DFT results

HfZrO4 (space group Pc), C on O's site next to Y on Zr's site, polar orthorhombic phase, Hf and Zr in alternate (001) planes, charge +1, on the O site with 2 Zr at 2.04 to 2.16 Å and 1 Hf at 2.13 Å, atom: C with 2 O at 1.49 to 1.50 Å, 2 Hf at 2.11 to 2.33 Å and 1 Y at 2.60 Å, part of the defect by r2SCAN -> ground-state Bader charge of C -0.07 e
uncovered (110) face of molybdenum, C atom (bonded to H, 2 C and Hf, and to Mo of the surface) of intact adsorbed Hf(MeCp)2Me(OMe), coverage 0.65 per nm² by r²SCAN on r²SCAN+rVV10 geometries (remark: partly dissociated, with a bond stretched by over 18%; at best metastable, as a reacted form is lower) -> Bader charge on C in the ground state -0.38 e, final-state Bader charge of C, including the core-hole charge -1.29 e, Bader electrons gained by the adsorbate upon core-hole creation (overestimates the charge transfer) 0.71